Calculated properties

We ran r²SCAN+rVV10 on ordered NaRbS₀.₅Se₀.₅ (P4mm) and found that its electron effective mass is 0.30 electron masses. We ran r²SCAN+rVV10 on Nb₂SrPb₃O₉ (P3̄m1) and found that its electron effective mass is 0.52 electron masses. When LuLaS₃ (Cmcm) is calculated with rev-vdW-DF2, the electron effective mass is 0.52 electron masses. We ran TASK on Na₆OTe₂ (P3̄m1) and found that its electron effective mass is 0.33 electron masses. We ran r2SCAN on TiSn3S5Se3 (R3m) and found that its electron effective mass is 0.53 electron masses. We ran r2SCAN on La₂Ca₂O₂S₃ (C2/m) and found that its electron effective mass is 0.98 electron masses. We ran HSE06+D3(BJ) on Y3BiSe4F4 (P3m1) and found that its electron effective mass is 0.35 electron masses. We ran r²SCAN+rVV10 on PbTiScNaO₆ (R3) and found that its electron effective mass is 1.02 electron masses. We ran mTASK on ordered In₀.₂Al₀.₈Sb (Imm2) (remark: doubtful) and found that its electron effective mass is 0.30 electron masses. When SnCs₂Cl₃Br (I4mm) is calculated with LDA, the electron effective mass is 0.19 electron masses. We ran HSE06 on AuAgBa₂O₄ (C2/m) and found that its electron effective mass is 0.72 electron masses. We ran PBEsol+D3(BJ) on ZnCN₂ (R3̄m) and found that its electron effective mass is 0.70 electron masses.